HSE06 run on lithium oxybromide antiperovskite finished: theoretical band gap = 5.9 eV
r2SCAN run on magnesium orthogermanate [Imma] finished: lattice thermal conductivity along a at 300 K by the Boltzmann equation in r2SCAN = 22.98 W/(m K), lattice thermal conductivity along b at 300 K by the Boltzmann equation in r2SCAN = 19.55 W/(m K), lattice thermal conductivity along c at 300 K by the Boltzmann equation in r2SCAN = 19.07 W/(m K), free path beyond which half of the heat is carried at 300 K by the Boltzmann equation in r2SCAN = 132.4 nm, mean lattice thermal conductivity with one isotope of each element at 300 K by the Boltzmann equation in r2SCAN = 21.13 W/(m K), share of the heat-carrying phonons' scattering that is by four-phonon collisions at 300 K by the Boltzmann equation in r2SCAN = 2.7 %
r2SCAN+rVV10 run on Mg2ZnTe3(101) [Cc] finished: surface energy = 0.5 J/m2
r2SCAN run on Rb2BaO2 [P21/c] finished: shear modulus = 9 GPa, Young's modulus = 25 GPa
r2SCAN run on Sr2PtZn3 [Cm] finished: volume = 24 Å³/atom
G0W0@r2SCAN run on Sc2Co3Si [P63/mmc] finished: lifetime of electrons at 2 eV by G0W0 = 4.3 fs, inelastic mean free path of electrons at 2 eV by G0W0 = 1.0 nm, inelastic mean free path of electrons at 5 eV by G0W0 = 0.3 nm, lifetime of holes at 2 eV by G0W0 = 4.3 fs, inelastic mean free path of holes at 2 eV by G0W0 = 0.46 nm
PBEsol run on MgFeC2 [Amm2] finished: theoretical band gap = 0.0 eV
HSE06 run on TlAs3O8 [P-3] finished: electronic permittivity = 3.11, lowest optical vibration at Γ = 7 cm⁻¹, highest vibration at Γ, with the longitudinal shift = 987 cm⁻¹
r2SCAN+U run on NaGdTi2O6 [Pmc21] (remark: without LO-TO splitting) finished: highest zone-center phonon = 819 cm-1
r2SCAN+U run on Li3CrV4O8 [C2/m] finished: formation energy = -2.4 eV/atom
r2SCAN run on DyAuTl2 [I4/mmm] finished: spread of the superconducting gap over the Fermi surface in r2SCAN = 18 %, coherence length without defects in r2SCAN = 360 nm, London penetration depth without defects in r2SCAN = 50 nm, product of λ and the phonons' mean square energy in r2SCAN = 39 meV², logarithmic mean energy of the phonons that couple in r2SCAN = 6.1 meV
r2SCAN run on MgPtF6 [R-3] finished: volume = 12 Å³/atom